B2IrMn2 (Cmmm, No. 65), face: (0 1 0), element: Ir by r2SCAN -> (010) surface energy (lowest-energy termination) 2.26 J m-2, WF of the (010) termination with the lowest surface energy 3.59 eV, Ir fraction of the (010) surface in top view 0.00 %